Computed values

According to PET-MAD-S 1.6+D3(BJ) (machine-learned potential), trigonal YAl2N3 (P-3m1) has a lowest Γ-point phonon frequency excluding acoustic modes (imaginary reported as negative) of 163.7 cm-1.

At the SevenNet-l3i5 (machine-learned potential) level, monoclinic ordered RuGe0.5Si0.5 (P2_1) shows a lowest Γ-point phonon frequency excluding acoustic modes (imaginary reported as negative) of 99.02 cm-1.